* barium bismuth iodide Ba$_{2}$BiI (space group R-3m): DFT-r2SCAN energy of formation -1.65 eV/atom
* intermetallic Mn$_{2}$Fe$_{3}$Ni$_{2}$ (space group I4mm): DFT-r2SCAN (remark: doubtful: it includes the strain energy of another functional's geometry) energy of formation 0.20 eV/atom
* KLiCrO4 (space group I-4): DFT-PBEsol energy of formation -2.05 eV/atom
* intermetallic TaIr (space group Pnma): DFT (LDA) (remark: doubtful: it includes the strain energy of another functional's geometry) energy of formation -0.54 eV/atom